{"compound": "MnScSi", "space_group": "Pnma", "system": "on the lattice of ScMnGe", "method": "MVS", "magnetic moment [μB/atom]": 0.00}
{"compound": "F8InNa5", "space_group": "I-4", "method": "DFT-PBEsol", "formation energy [eV/atom]": -2.64}